crystal	symmetry	system	functional	remark	result
Li5Mg	P-62m	(10-10) surface, 4.6 Å film	PBE	-	work function 2.95 eV
La4Sb3	I-43d	-	r2SCAN	-	density of states within about 0.4 eV of the Fermi level 0.925 states/eV per atom
RuNiAl6	P-6m2	(11-20) surface plane, 10.4 Å film	r2SCAN	doubtful: it includes the strain energy of another functional's geometry	surface energy 1.28 J/m2
Ir	-	(111)-oriented film, about 11 Å thick	PBEsol	-	lattice constant a 2.707 Å; mean distance to the nearest neighbour 2.677 Å; height between the outermost atoms 8.748 Å
CsInI2	P-3m1	(10-10) surface plane, 17.9 Å film	PBEsol	-	electron affinity 2.83 eV
Y2HfGeO7	Cm	(010) surface plane, 4.6 Å film	TPSS	doubtful: it includes the strain energy of another functional's geometry	surface energy 1.24 J/m2
zinc-blende AlP	F-43m	(110) surface, 9.7 Å film	RPBE+D3	-	surface energy 1.08 J/m2
Ta2V2TeSe7	-	two-dimensional structure	HSE06	-	largest spin moment on one atom 1.817 μB